First-principles data

optB86b-vdW predicts that a Bi dopant on a Hf site in Mg<sub>2</sub>GeHfO<sub>6</sub> in R3 (1 in 4) (remark: doubtful: it includes the strain energy of another functional's geometry) has a substitutional energy of 8.13 eV.
RPBE predicts that the (001) facet of orthorhombic perovskite ZrSrO<sub>3</sub> in Pnma (11.7 Å film) has a computed bandgap energy of 3.73 eV.
r²SCAN+rVV10 gives the (100) facet of Ni<sub>2</sub>PtCoSi<sub>4</sub> in P2<sub>1</sub>/m (7.7 Å film) (remark: doubtful: it includes the strain energy of another functional's geometry) a surface energy σ of 2.05 J/m².
GGA-PBE predicts that the (11-20) surface of InBNP in R3m (5.1 Å film) has an average nearest-neighbor distance of 1.753 Å, a slab thickness d between the centres of the outermost atoms of 3.615 Å and a shortest interatomic contact of 1.392 Å.
r²SCAN predicts that Ta3NbN4O4 in Cm has a formation energy of -2.12 eV per atom.
r²SCAN predicts that Nb<sub>2</sub>S<sub>3</sub>Te in Pmn2<sub>1</sub> (remark: doubtful: it includes the strain energy of another functional's geometry) has a formation energy of -1.03 eV per atom.
r²SCAN+rVV10 predicts that a nanosheet of MoWS<sub>3</sub>Se in Pm (1 layer) (remark: doubtful) has a CBM depth below vacuum of 4.15 eV.
GGA-PBEsol gives the (0001) surface of beta-Ge3N4 in P63/m (7.7 Å film) a surface energy σ of 2.17 J/m².
MACE-MPA-0 (machine-learned potential) predicts that PtNi2 in P21/m has a V/N of 12.7 Å3/atom.
GGA-PBEsol gives a neutral Ge vacancy in Ge (54-atom cell, from the pure elements) a formation energy of 2.13 eV. Experiment gives Ge (diamond cubic, Fd-3m) a vacancy formation energy of 2 eV (approximate, charged vacancies, quenching).
HSE06 predicts that a neutral Cu monovacancy (site 1 of 2) in Ga<sub>3</sub>InCu<sub>4</sub>O<sub>8</sub> in P2/m (32-atom cell) has a computed max. energy gap near E<sub>F</sub> of 1.478 eV, a computed E<sub>gap</sub> (HOMO-LUMO) of 0.000 eV, a total magnetic moment per cell of 1 μB and a maximum spin magnetic moment on a single atom of 0.273 μB.
MEAM (force field) predicts that the (110) facet of Ni<sub>2</sub>Co<sub>2</sub>Fe in I4/mmm (7.0 Å film) has a surface energy σ of 2.14 J/m².
rev-vdW-DF2 gives a nanosheet of AlSe in C2/m (4 layers) a valence band maximum below the vacuum level of 5.12 eV.
GGA-PBEsol predicts that the (10-11) surface of ScInO3 in R-3 (13.2 Å film) (remark: doubtful: it includes the strain energy of another functional's geometry) has a surface energy σ of 1.70 J/m².
LDA gives the (0001) surface of rhombohedral Sb in R-3m (11.0 Å film) a surface energy σ of 0.33 J/m².
GGA-PBE gives the (010) facet of RuVO<sub>4</sub> in Cmmm (6.7 Å film) a work function of 6.17 eV.
WC predicts that Hf2TaNb2C5 in C2/m has an average DOS within approximately ±0.4 eV of the Fermi level of 0.301 states/eV per atom.
PBE+D3(BJ) gives an Au dopant on a Zn site in ZnMgGe<sub>2</sub>O<sub>6</sub> in R3 (1 in 4) a computed max. energy gap near E<sub>F</sub> of 1.132 eV and a computed E<sub>gap</sub> (HOMO-LUMO) of 0.000 eV.
LDA predicts that a neutral N monovacancy in MoN in P6<sub>3</sub>/mmc (32-atom cell, N-rich) (remark: doubtful: it includes the strain energy of another functional's geometry) has a formation energy of 2.67 eV.
PET-OMat-S (machine-learned potential) gives PbSi2Ge2C5 in R3m a bulk modulus of 152 GPa.
r²SCAN gives a Pb dopant on an In site (next to 6 Te) in In<sub>4</sub>Te<sub>3</sub> in R-3m (1 in 16) a substitutional energy of -0.20 eV.
GGA-PBE predicts that the (111) facet of Ir (4.5 Å film) has a surface energy σ of 2.29 J/m².
r²SCAN predicts that a neutral interstitial O atom in Si<sub>2</sub>CGe in R3m (28-atom cell) has a max. displacement of host atoms of 0.243 Å.
SevenNet-0 (machine-learned potential) predicts that the (001) surface of C49 TiSi2 in Cmcm (3.6 Å film) has a surface energy σ of 1.66 J/m².